an extra K atom in porous organosilicate glass (SiCOH) with two methyl groups to three Si, charge +1, mean over cells by PBEsol on r2SCAN geometries (remark: not checked against measurements; the glass is a bond-switching model) -> Em (10 Å, from lowest-energy site) 0.52 eV
amorphous In-Ga-Zn oxide (In:Ga:Zn = 4:1:1), H on metal at an O vacancy holding one H (charge +1) by LAK on r2SCAN geometries (remark: such values missed their lab check, which had only other elements; a learned potential made the glass; some sites include a lasting rearrangement of the glass) -> mean abs(C_Q) for ²H over 12 sites 0.044 MHz, minimum magnitude of the ²H quadrupolar coupling constant C_Q over 12 sites 0.016 MHz, largest ²H NMR quadrupolar coupling magnitude C_Q in a set of 12 sites 0.080 MHz, variability (1 SD) in the magnitude of the ²H QCC (C_Q) across 12 sites 0.020 MHz
gaseous Ir(O)H2, name: dihydridooxoiridium by binary-encounter-Bethe (BEB) theory on Hartree-Fock orbitals with an ωB97M-V threshold (remark: not checked against measurements; Hartree-Fock's electronic state may differ from DFT's) -> total electron-impact ionization cross section at 10 eV 0.00888 Å², total electron-impact ionization cross section at 12 eV 0.189 Å², total electron-impact ionization cross section at 15 eV 0.866 Å², total electron-impact ionization cross section at 20 eV 2.49 Å², total electron-impact ionization cross section at 30 eV 4.85 Å², total electron-impact ionization cross section at 50 eV 6.79 Å²
aqueous-phase reaction C6H13NO4 = C6H12NO4⁻ + H⁺, ligand, in any protonation state: bicinate by PBE0-D3(BJ)/SMD//B3LYP-D4 with no outer waters and a literature proton hydration energy (remark: the same calculation in ωB97M-V/SMD missed its lab check; the method's mean absolute error on like measurements is 3.8 log units) -> dissociation constant (pKa, 25 °C) 12.4
cubic diamond (C), Cl_C, most favourable atomic arrangement for each defect charge by DFT (r2SCAN) (remark: the spin is unsure) -> algebraically smallest eigenvalue of Pij, the elastic dipole tensor, in the +1 charge state with EF at the valence-band edge (positive if the crystal expands) 22.1 eV, intermediate principal component of the defect elastic dipole in charge state +1, Fermi energy at the valence-band maximum, positive for a defect that expands the host 37.1 eV, elastic dipole tensor, max. principal value (q = +1, EF at VBM, > 0 for expansion) 37.3 eV
interstitial O in amorphous Ga-Zn oxide (Ga:Zn = 5:1), at a site where it rests at charge 0 as a peroxide ion, with O bonded to Ga at 1.88 Å, Zn at 2.33 Å, and O bonded to Ga at 1.96 Å, Zn at 2.05 Å by HISS (remark: a learned potential made the glass; not checked against measurements, and a related check on crystals missed; a single hole may be bound too weakly; one site in one model) -> effective correlation energy U_eff -0.81 eV
the gas-phase dissociation TaCl5(NCMe)⁺ → TaCl4(NCMe) + Cl⁺, NCMe: acetonitrile by ωB97M-V//ωB97X-D3(BJ) (remark: not checked against measurements) -> dissociation energy at 0 K 7.08 eV
gaseous GeCl(OH)2, name: chlorodihydroxogermanium by ωB97M-V without VV10//ωB97X-D3(BJ) (remark: not checked against measurements) -> α_iso (static, electronic) 8.33 Å³
amorphous SiO2 surface with 4.1 OH nm⁻², etch step (*O)3Si(OH) + HCl(g) → (*O)3SiCl + H2O(g) (HCl replacing OH), at one SiO₄ unit with initial-state Si–O distances of 1.60, 1.63, 1.64 and 1.64 Å, lateral cell area 1.45 nm² by r2SCAN+rVV10 (remark: this method missed its lab check on barriers; one patch of a glass that a learned potential made; one site of one small amorphous model; the surface is metastable, as it has a lower form) -> reaction barrier with respect to the adsorbed reactant 1.11 eV, transition-state energy vs. reactants at infinite separation 0.72 eV, reverse barrier from the adsorbed products 0.71 eV
Si0.5Ge0.5(100)-(2×1), with one F on each dimer atom, etch step F2(g) → F (on a further Ge) + F (on a further Si), with the surface's Ge-Si parted (the first reaction of F2 near the Si-Ge back bond of (*Ge)SiF3; once the site has reacted with 2 F2), at a site where one Ge atom starts bonded to Si at 2.36, Ge at 2.43, Ge at 2.44, Ge at 2.45 Å, 1.22 nm² cell by HSE06-D3(BJ)//r2SCAN+rVV10 with a ωB97M-V cluster correction (remark: r2SCAN+rVV10 missed its lab check on barriers; another bond may react more easily; one random arrangement of the alloy; the saddle may be that of another motion) -> reaction barrier with respect to the adsorbed reactant 0.08 eV, transition-state energy vs. reactants at infinite separation 0.01 eV, reverse activation barrier, Ea,rev 7.71 eV, max_(i<j) (Ej − Ei) along the reaction path 0.08 eV
bare monoclinic HfO2(-111), surface Hf atom (bonded to 6 O, and to N of the adsorbate; 1.3 Å below the adsorbate-free surface's top heavy atom) beside reacted trisilylamine (split into SiH3 (on O) and H6NSi2 (on Hf)), coverage 0.76 per nm² by r2SCAN on r2SCAN+rVV10 geometries (remark: other products may be lower) -> ground-state Bader charge of Hf 2.62 e, Bader atomic charge q(Hf) in the core-hole final state, hole charge counted 2.75 e
CoSi (P2_13, no. 198), freestanding 0.43-nm-diameter nanowire oriented along the [100] direction, 6 atoms per unit cell, composition Co3Si3 by DFT (r2SCAN) (remark: partly reconstructed from the ideal cut; magnetic here, unlike the bulk, perhaps spuriously) -> mean change in bond length after relaxation, relative to the as-cut structure -3.5 %, maximum transverse internuclear separation d_max in the wire 2.8 Å
Si dangling bond back-bonded to three O atoms near the Si(001)/SiO2 interface, model 2, 2.6 Å into the amorphous SiO2 from interface 1, total charge 0, reaction: Si-H + H2O → Si-OH + H2 by RPBE + transition-state theory with a kT/h prefactor (remark: one path at one site in one model; the products have a lower arrangement; not checked against measurements) -> log10 of the ZPE-corrected reverse rate constant in s⁻¹ at 125 °C -20.2, log10 of the ZPE-corrected reverse rate constant in s⁻¹ at 400 °C -6.4
InGaZnO4 (P2/m), Ga on Zn's site next to Li on Zn's site, with its cations ordered, in its lowest form at each charge by hybrid DFT (HSE06) (remark: the supercell may bias an open shell's anisotropy; not checked against measurements) -> algebraically smallest eigenvalue of Pij, the elastic dipole tensor, in the +1 charge state with EF at the valence-band edge (positive if the crystal expands) -5.7 eV, intermediate principal component of the defect elastic dipole in charge state +1, Fermi energy at the valence-band maximum, positive for a defect that expands the host -3.1 eV, elastic dipole tensor, max. principal value (q = +1, EF at VBM, > 0 for expansion) 3.3 eV
clean AlN (10-10), neutral Ge atom on Al's site, lateral cell area of 1.23 nm² by r2SCAN+rVV10 -> average length of the bonds to the host lattice formed by germanium in the topmost atomic plane 1.90 Å, average Ge–host bond length for Ge in the second atomic layer 1.86 Å, ⟨d(Ge–host)⟩ for Ge in atomic layer 3 1.87 Å, mean length of the Ge atom's bonds to the host (in the fourth atomic layer) 1.87 Å, mean bond length ⟨d(Ge–host)⟩ for Ge at a site in the 6th atomic layer 1.87 Å
bond-breaking step that turns adsorbed Al(CH3)2Cl into adsorbed Al(CH3)2 plus chlorine adatom on Al/Rh-terminated RhAl(110) by rev-vdW-DF2 (remark: this method puts whole depositions too far uphill) -> reaction energy for separately adsorbed reactants and products 0.08 eV